{"compound": "IrNi11", "space_group": "P4/mmm", "system": "double counting: fixed, bands: r2scan, kelvin: 600", "method": "r²SCAN+DMFT at 600 K with a fixed double counting, paramagnetic", "DMFT bandgap E_g in the PM phase [eV]": 0.0, "largest equal-time local moment along one axis in DMFT [μ_B]": 1.03}
{"compound": "B22C4Si3", "space_group": "P1", "method": "DFT (r2SCAN)", "net magnetic moment μ [Bohr magnetons per atom]": 0.00}